MgZnIn2 (space group P4/mmm) was studied in DFT (r2SCAN), where its real part of the dielectric function at 633 nm equals -41 and its imaginary relative permittivity (2nk) at 633 nm equals 17.
Within DFT (r2SCAN), Zr3Rh5 (space group Cmmm) is found to have a real part of the dielectric function at 633 nm of 4.2 and an imaginary relative permittivity (2nk) at 633 nm of 23.
Within DFT (r2SCAN), VAgSb (space group P4/nmm) is found to have a real part of the dielectric function at 633 nm of 3.1 and an imaginary relative permittivity (2nk) at 633 nm of 17.
Within DFT (r2SCAN), Zr5CuZn4 (space group P4/mmm) is found to have a real part of the dielectric function at 633 nm of 4.5 and an imaginary relative permittivity (2nk) at 633 nm of 26.
Zr8Cu3Zn (space group P4/mmm) was studied in DFT (r2SCAN), where its real part of the dielectric function at 633 nm equals -0.35 and its imaginary relative permittivity (2nk) at 633 nm equals 22.
La6RuRh2Pd (space group R3) was studied in DFT (r2SCAN), where its real part of the dielectric function at 633 nm equals 2.4 and its imaginary relative permittivity (2nk) at 633 nm equals 19.
Sr2CaRh4Sb3 (space group P-4m2) was studied in DFT (r2SCAN), where its real part of the dielectric function at 633 nm equals 0.68 and its imaginary relative permittivity (2nk) at 633 nm equals 15.
YFe3Si2 (space group P63/mmc) was studied in DFT (r2SCAN), where its real part of the dielectric function at 633 nm equals -2.1 and its imaginary relative permittivity (2nk) at 633 nm equals 18.
Hf2MnPd (space group P4/mmm) was studied in DFT (r2SCAN), where its real part of the dielectric function at 633 nm equals 5.6 and its imaginary relative permittivity (2nk) at 633 nm equals 21.
Y2Rh5ZnB2 (space group P4/mbm) was studied in DFT (r2SCAN), where its real part of the dielectric function at 633 nm equals 2.2 and its imaginary relative permittivity (2nk) at 633 nm equals 20.
Na3Ba7Pt2 (space group Cmmm) was studied in DFT (r2SCAN), where its real part of the dielectric function at 633 nm equals -5.7 and its imaginary relative permittivity (2nk) at 633 nm equals 4.8.
Pd2Cu2Ag7 (space group C2/m) was studied in DFT (r2SCAN), where its real part of the dielectric function at 633 nm equals -8.2 and its imaginary relative permittivity (2nk) at 633 nm equals 11.
Within r2SCAN+rVV10, LaY2P (space group R-3m) is found to have a real part of the dielectric function at 633 nm of -2.4 and an imaginary relative permittivity (2nk) at 633 nm of 9.6.
Mg3NiIn3Ge2 (space group P-62m) was studied in DFT (r2SCAN), where its real part of the dielectric function at 633 nm equals -0.95 and its imaginary relative permittivity (2nk) at 633 nm equals 36.
Sc2InSe (space group R3m) was studied in DFT (r2SCAN), where its real part of the dielectric function at 633 nm equals -1.2 and its imaginary relative permittivity (2nk) at 633 nm equals 15.
Within DFT (r2SCAN), ScHf2Zr5 (space group I4/mmm) is found to have a real part of the dielectric function at 633 nm of -5.7 and an imaginary relative permittivity (2nk) at 633 nm of 17.
Within DFT (r2SCAN), LaPdAl (space group P-62m) is found to have a real part of the dielectric function at 633 nm of -0.55 and an imaginary relative permittivity (2nk) at 633 nm of 19.
Sr2CaPd3As4 (space group P-4m2) was studied in DFT (r2SCAN), where its real part of the dielectric function at 633 nm equals -0.88 and its imaginary relative permittivity (2nk) at 633 nm equals 6.0.
BiSb2Te4 (space group R-3m) was studied in r2SCAN+rVV10, where its real part of the dielectric function at 633 nm equals -25 and its imaginary relative permittivity (2nk) at 633 nm equals 43.
Within DFT (r2SCAN), Hf2TiAuN (space group P4/mmm) is found to have a real part of the dielectric function at 633 nm of 3.7 and an imaginary relative permittivity (2nk) at 633 nm of 20.
Within DFT (r2SCAN), Y3Rh4Zn4 (space group Immm) is found to have a real part of the dielectric function at 633 nm of -6.7 and an imaginary relative permittivity (2nk) at 633 nm of 29.
Laves phase CsBi2 (space group Fd-3m) was studied in r2SCAN+rVV10, where its real part of the dielectric function at 633 nm equals -11 and its imaginary relative permittivity (2nk) at 633 nm equals 2.9.
BaRuIn2Ga (space group P4/mmm) was studied in DFT (r2SCAN), where its real part of the dielectric function at 633 nm equals 14 and its imaginary relative permittivity (2nk) at 633 nm equals 19.
Within r2SCAN+rVV10, AuGa2Te4 (space group P-42m) is found to have a real part of the dielectric function at 633 nm of 8.7 and an imaginary relative permittivity (2nk) at 633 nm of 3.8.